Simulation summary

formula & case & functional & remark & common logarithm of the rate in s⁻¹ per empty site for crossing the barrier from the gas at 1 Torr and 25 °C & common logarithm of the rate in s⁻¹ per empty site for crossing the barrier from the gas at 1 Torr and 250 °C & common logarithm of the rate in s⁻¹ per empty site for crossing the barrier from the gas at 1 Torr and 600 °C & log10(k/s⁻¹) for barrier crossing from the adsorbed state at 25 °C & log10(k/s⁻¹) for barrier crossing from the adsorbed state at 250 °C & log10(k/s⁻¹) for barrier crossing from the adsorbed state at 600 °C \\
\hline
hydrogen-terminated silicon (110) with one Si-H bond per top-layer atom & etch step (*Si)Si(OH)3 + HF(g) → *SiH + SiF(OH)3(g) (HF breaking the last Si-Si back bond; once the site has reacted with 2 H2O), cell area 1.25 nm² & transition-state theory on HSE06-D3(BJ)//r2SCAN+rVV10 with a ωB97M-V cluster correction & r2SCAN+rVV10 missed its lab check on barriers & -19.1 & -9.8 & -4.7 & -16.3 & -4.0 & 2.5 \\